First-principles data

formula, space group, case, theory, remark, result
Sr2Zr7O16, R-3, at 300 K, r2SCAN, -, cubic forces at classical thermal displacements percent of harmonic 13; four phonon percent of heat carrying phonons scattering 3; tunnelling percent of conductivity 12
TeO2, C2, -, r2SCAN, signs depend on the cell's orientation, piezoelectric stress coefficient (e14) -0.98 C/m²; piezoelectric stress coefficient (e16) -1.34 C/m²; piezoelectric stress coefficient (e21) -1.16 C/m²; piezoelectric stress coefficient (e22) -1.10 C/m²; piezoelectric stress coefficient (e23) -1.24 C/m²; piezoelectric stress coefficient (e25) -0.89 C/m²
InGaSeS, P-3m1, -, r2SCAN+rVV10, -, "rms displacement at 298 K (In, c) 0.132 Å; rms displacement at 298 K (In, perpendicular to c) 0.114 Å; rms displacement at 298 K (Ga, c) 0.127 Å; rms displacement at 298 K (Ga, perpendicular to c) 0.113 Å; rms displacement at 298 K (Se, c) 0.129 Å; rms displacement at 298 K (Se, perpendicular to c) 0.105 Å"
PdS2 (palladium disulfide), C2/m, -, r2SCAN+rVV10, -, vibrational free energy (50 K) 42 meV/atom; vibrational free energy (100 K) 39 meV/atom; vibrational free energy (200 K) 24 meV/atom; vibrational free energy (298 K) -1 meV/atom; vibrational free energy (600 K) -117 meV/atom; vibrational free energy (1000 K) -330 meV/atom
ScIr3Si7, R-3c, negative charge carriers (e⁻), HSE06 + spin-orbit coupling, -, Seebeck coefficient at 900 K (doping 1e+18 per cm³) -20 μV/K; Seebeck coefficient at 900 K (doping 1e+19 per cm³) -29 μV/K; Seebeck coefficient at 900 K (doping 1e+20 per cm³) -94 μV/K; Seebeck coefficient at 900 K (doping 1e+21 per cm³) -104 μV/K
Zr2MoO6, P-1, at T = 600 K, r2SCAN+U, -, lattice thermal conductivity within one 100 nm grain (a) 8.2 W/(m K); lattice thermal conductivity within one 100 nm grain (b) 4.8 W/(m K); lattice thermal conductivity within one 100 nm grain (c) 6.0 W/(m K)
Ga3O3(PO4), R3m, -, r2SCAN, -, elastic constant (C11) 251 GPa; elastic constant (C12) 114 GPa; elastic constant (C13) 136 GPa; elastic constant (C33) 305 GPa; elastic constant (C44) 66.4 GPa; elastic constant (C14) -10.4 GPa
calcium ferrite-type magnesium aluminium oxide, Pnma, at T = 600 K, r2SCAN, -, median free path (heat carriers) 3.0 nm; median speed (heat carriers) 4.6 km/s; median lifetime (heat carriers) 0.67 ps
SmSnF7, P21/c, -, r2SCAN, -, electron Frohlich coupling 4.68; electron polaron binding 231 meV; electron polaron mass 2.7 m_e; mean longitudinal polar phonon 46 meV
Ta3B4, Immm, at T = 300 K, r2SCAN, -, median free path (heat carriers) 150 nm; median speed (heat carriers) 3.0 km/s; median lifetime (heat carriers) 51 ps
Ba4Hf3O10, I4/mmm, -, r2SCAN, -, thermal expansion at 300 K (a) 6.2 ppm/K; thermal expansion at 300 K (b) 6.2 ppm/K; thermal expansion at 300 K (c) 9.5 ppm/K
Nb3SeI3Br4, P3m1, at T = 600 K, r2SCAN+rVV10, -, cubic forces at classical thermal displacements percent of harmonic 22; four phonon percent of heat carrying phonons scattering 8; tunnelling percent of conductivity 7
NiFeO(PO4), Pnma, -, r2SCAN+U and HSE06, -, static dielectric constant 9.9
CaY4S7, Cm, -, r2SCAN, -, vibrational free energy (50 K) 36 meV/atom; vibrational free energy (100 K) 33 meV/atom; vibrational free energy (200 K) 17 meV/atom; vibrational free energy (298 K) -10 meV/atom; vibrational free energy (600 K) -133 meV/atom; vibrational free energy (1000 K) -356 meV/atom
NbSe2Br2, C2/m, at T = 600 K, r2SCAN+rVV10, -, frequency below which heat is carried (50%) 35 cm-1; frequency below which heat is carried (90%) 73 cm-1
LiVO(PO4) (LVOP), Pnma, -, r2SCAN+U, -, rms displacement along one axis at 298 K (Li) 0.128 Å; rms displacement along one axis at 298 K (V) 0.062 Å; rms displacement along one axis at 298 K (P) 0.061 Å; rms displacement along one axis at 298 K (O) 0.086 Å